| crystal | space group | method | result |
|---|---|---|---|
| OSr | P6$_3$/mmc, no. 194 | DFT-r2SCAN | rms vibrational amplitude of strontium along a single axis at T = 0 K 0.039 Å; rms vibrational amplitude of oxygen along a single axis at T = 0 K 0.061 Å |
| As$_2$Ba$_4$S | I$\bar{4}$2d, no. 122 | r2SCAN+rVV10 and r2SCAN | average ħω_LO 22 meV |